Simulation summary

At the r²SCAN level, tetragonal Ca1 H5 Ir1 Mg1 (space group P4/nmm) shows a volume per atom of 10.3 Å³/atom. At the r²SCAN level, orthorhombic Al2 Gd6 Ni1 (space group Immm) shows a volume per atom of 27.0 Å³/atom.